DFT results

| Crystal | Space group | Case | Functional | Remark | Result |
|---|---|---|---|---|---|
| AlZr$_{3}$ | Pm$\bar{3}$m, #221 | Al self-interstitial | RPBE + transition-state theory with r2SCAN vibrations | the same calculation in r2SCAN missed its lab check on diffusion in compounds; the barrier is too low for transition-state theory | log10 of the defect's own diffusion coefficient in cm²/s at 300 °C -4.0 |
| reaction MoCp2(NH)* → MoCp2* + NH* on Mo/N-terminated β-Mo2N(001) | - | - | r2SCAN+rVV10//rev-vdW-DF2 | this method puts whole depositions too far uphill; the program warned about an electronic state | reaction energy (each species adsorbed separately) -0.40 eV |
| Cu | Fm-3m | free-standing 0.62 nm thick (111) film, 3 atomic layers, with 9 N atoms/nm² adsorbed in an ordered layer on the top face, 300 K, current along [1-21] | PBEsol on rescaled r2SCAN geometries | not checked against measurements | ballistic conductance per width 6.20 G₀/nm; ballistic conductance per cross-sectional area 0.779 ×10¹⁵ S/m²; ratio to the bulk's ballistic conductance per area 0.685; ratio to the bulk's conductivity (at the same constant relaxation time) 0.359; ratio to the clean film's ballistic conductance (along the same crystal direction) 0.646 |
| the aqueous cleavage of the As-O bond of As(OH)2-OAs(OH)2 (a cluster model of the native oxide of a III-V compound of As) by HF2⁻ | - | 3 further explicit waters, etchant at 1 mol/L, direct path with no adduct | ωB97M-V/SMD//B3LYP-D4 | this method missed its lab check | electronic energy of the reactant complex relative to the separated reactants -61.2 kJ/mol; electronic energy of the transition state relative to the separated reactants (As-F forms, As-O breaks and H transfer) 0.8 kJ/mol; electronic energy of the product complex relative to the separated reactants -63.7 kJ/mol |
| fluorinated bixbyite In$_{2}$O$_{3}$(111) slab with 10.1 F atoms per nm² of surface | - | surface O atom (bonded to 3 In; 1.4 Å below the surface's top heavy atom; one of 3 alike) | r2SCAN ΔSCF on r2SCAN+rVV10 geometries | its lab check passed, but had no case like this; one of several forms of this termination | core-level O 1s binding energy (from the vacuum level, calibrated to one measured line) 536.12 eV; core-level O 1s binding-energy shift (relative to the substrate's own line) 0.03 eV; initial-state part of the O 1s shift (relative to the substrate's own line) -0.27 eV; final-state (screening) part of the O 1s shift (relative to the substrate's own line) 0.30 eV |
| alpha-Al$_{2}$O$_{3}$ | - | Ge atom occupying an Al lattice site paired with a vacant Al site, charge -2, atom: O with 3 Al at 1.76 to 1.84 Å, 2.1 Å from the defect | HSE06 ΔSCF on r2SCAN geometries | such values missed their lab check | core-level O 1s binding-energy shift (relative to the perfect crystal) -1.67 eV |
| a free-standing (01-12) film of 8 cation layers cut from α (corundum, R-3c) Al2O3 | - | indexed on a 4.8 × 4.8 × 13.0 Å cell, 2×2 cell, bare, doped with 1 Y for Al per 97 Å² cell, dopants in the outermost cation layer | LDA on r2SCAN+rVV10 geometries | not checked against measurements | solution energy (taking up bixbyite Y2O3 and giving off corundum) -0.044 eV per Y; change on doping in the vacuum-level step (face near the dopants minus far face) -0.91 eV |
| Σ17(530)[001] STGB in fcc Ag | - | - | PBEsol + Landauer transport | the same calculation in r2SCAN missed its lab check | specific resistance 0.142 fΩ m²; mean electron reflection probability 11.3 %; Landauer conductance per area 0.7928 ×10¹⁵ S/m² |
| IrAl | Pm-3m | antisite disorder, long-range order parameter 0.91, where 1 is ordered and 0 random, atoms at rest, averaged over directions | LDA + Kubo-Greenwood on PBEsol geometries | not checked against measurements; over 15% unsure, as the sampled cells differ; spin-orbit coupling, which is left out, would probably raise it; a cell changed shape, which a film might not allow | residual resistivity 170 μΩ cm |
| LuSi | Cmcm, #63 | Si self-interstitial | RPBE | the same calculation in r2SCAN missed its lab check on diffusion in compounds | migration barrier (along a) 1.30 eV; activation energy of diffusion, formation plus migration (along a, stoichiometric crystal at 300 °C) 4.47 eV; migration barrier (along b) 1.31 eV; activation energy of diffusion, formation plus migration (along b, stoichiometric crystal at 300 °C) 4.48 eV; migration barrier (along c) 0.93 eV; activation energy of diffusion, formation plus migration (along c, stoichiometric crystal at 300 °C) 4.09 eV |
| ligand exchange [Cu(H$_{2}$O)$_{6}$]²⁺ + C$_{2}$H$_{2}$N$_{3}$⁻ ⇄ [Cu(C$_{2}$H$_{2}$N$_{3}$)(H$_{2}$O)$_{4}$]⁺ + 2 H$_{2}$O in aqueous medium | - | ligand, in any protonation state: 1,2,3-triazole | ωB97M-V/SMD//B3LYP-D4 with 12 explicit outer waters | this method missed its lab check; the method's mean absolute error on like measurements is 1.8 log units | log10 of the binding constant at 25 °C 7.9; standard Gibbs energy of reaction at 25 °C -45.3 kJ/mol |
| Zn-Si co-doped wurtzite AlN with 16.7% Zn and 16.7% Si on the cation sites | - | (0001) growth plane, +1% biaxial strain, disorder represented by a single quasi-random Al$_{32}$Zn$_{8}$Si$_{8}$N$_{48}$ supercell | r2SCAN+rVV10 | this method missed its lab check | optical permittivity perpendicular to c 4.50; optical permittivity along c 4.65 |
| InN | P6$_{3}$mc, #186 | threading edge dislocation (TED), Burgers vector 1/3⟨11-20⟩, line along [0001], glide plane (1-100), core structure: 5/7 ring, dipole array with cores 19 Å apart | HSE06 on r2SCAN geometries | this method missed its lab check; the cell has little or no gap, so it may not be converged; an electronic state is unsure; bands overlap or are partly filled | highest filled level above the bulk valence band (with a bulk gap of 0.68 eV) 0.84 eV; lowest empty level above the bulk valence band (with a bulk gap of 0.68 eV) 1.06 eV |
| glassy InGaZnO$_{4}$ | - | In atom (bonded to 5 O; 2.61 Å from the defect) at interstitial H (charge +1; as a hydroxyl; nearest metals Zn at 2.2 Å, Ga at 2.3 Å, In at 2.4 Å, In at 2.6 Å and Zn at 2.7 Å) | r2SCAN | such values missed their lab check, which had only other elements; a learned potential made the glass | quadrupole coupling C_Q of ¹¹⁵In 171 MHz; field-gradient asymmetry η 0.57 |
| an isolated pair of neutral Xe and Os atoms | - | lowest electronic state found, classical scattering by the repulsive part of the potential, Xe striking Os at rest, by laboratory energy | scalar-relativistic r2SCAN | not checked against measurements | nuclear stopping cross section (at 169 eV) 475 eV Å²; nuclear stopping cross section (at 507 eV) 937 eV Å²; nuclear stopping cross section (at 1690 eV) 1800 eV Å²; nuclear stopping cross section (at 5071 eV) 3040 eV Å² |
| reaction Ta((CH3)3CNH)N* + H* → TaN* + (CH3)3CNH2* on N-terminated ε-TaN(10-11) | - | - | optB88-vdW//rev-vdW-DF2 | this method puts whole depositions too far uphill | reaction energy (each species adsorbed separately) 0.97 eV |